DFT results

Rb2SiF6 (Fm-3m) by PBE -> average volume per atom 17.9 Å³ per atom
Ti3IrSi4 (Pm), neutral Ti vacancy (site 1 of 3), 32-atom cell, from the pure elements by PET-OMAD-S (machine-learned potential) -> defect formation energy 2.24 eV
WMoO2S2 (P-6m2), neutral vacant W site, 24-atom host supercell by PBE+D3(BJ) -> mean radial displacement of the defect's first coordination shell (positive outward) -0.081 Å, maximum atomic displacement in the host lattice 0.087 Å
In3AlN4 (P3m1), (11-20) surface plane, 8.6 Å slab by PBEsol -> surface energy γ 1.38 J m-2
HfNbS4 (P-3m1), neutral vacant S site (next to 3 Hf), 24-atom host supercell by rev-vdW-DF2 -> average DOS within approximately ±0.4 eV of the Fermi level 0.527 states/eV per atom
SnGeSi4 (Imm2), (0 1 0) surface plane, H-terminated 8.0 Å slab by HSE06@PBE -> electron affinity (EA) 3.30 eV
PtNiSi2 (Pmn2_1), (0 1 0) surface plane, 10.8 Å slab by PBE -> vacuum work function 4.86 eV
Al2WMo3 (P2/m) by SevenNet-0 (machine-learned potential) -> Debye characteristic temperature from elastic data 197.1 K
CaZn3O4 (Amm2), N-on-O substitution (next to 2 Ca and 2 Zn), 25% N doping by r2SCAN (remark: doubtful) -> max. atomic spin moment ms 0.589 μ_B
In3Al2GaP3As3 (Cm) by PET-OMAD-S (machine-learned potential) -> shear modulus (VRH average) 32.35 GPa, Hill-averaged Young's modulus 83.10 GPa, VRH Poisson's ratio 0.285, Vickers hardness HV from an empirical formula 4.884 GPa, longitudinal sound velocity vl (polycrystalline) 4.880 km s⁻¹, transverse sound velocity vt of the polycrystalline aggregate 2.678 km s⁻¹
Si2CGe (P-4m2) by r2SCAN -> average DOS within approximately ±0.4 eV of the Fermi level 0.068 states/eV per atom
LuSc3Os8 (P3m1) by PET-OMat-S (machine-learned potential) -> compression modulus 229 GPa